First-principles data

According to HSE06 hybrid DFT, a (11$\bar{2}$0)-oriented surface of trigonal IrAg$_{2}$CuAl$_{4}$ in #156 (6.3-Å-thick slab) (remark: doubtful: the cells may differ in a second way, such as a distortion that only some of them made, so their differences needn't come from the stated change) has a DOS within ~0.2 eV of E$_{F}$ of 0.375 states/eV per atom.
According to HSE06 hybrid DFT, the $\mathrm{Hf_{Ca}}$ defect in monoclinic ordered Ba$_{0.75}$Ca$_{0.25}$ in #12 (substitution level 1/8) has a ΔE$_{sub}$ of 3.38 eV.